[LAK on r2SCAN geometries] InGaZnO4 quenched into the amorphous state at 3 K ps⁻¹, H atom (of a hydroxyl; nearest O at 0.962 and 2.29 Å; its O has Zn at 1.99 Å (which has 4 O), In at 2.32 Å (6 O)) at interstitial H (charge -1; as a hydroxyl; nearest metals Zn at 2.5 Å, Ga at 2.7 Å, Ga at 2.8 Å, Zn at 2.8 Å and In at 2.9 Å) (remark: such values missed their lab check, which had only other elements; a learned potential made the glass; metals trap two of the electrons, and in HSE06 such forms are almost never as stable as charge +1): C_Q(²H) = 0.312 MHz, EFG asymmetry parameter η = 0.01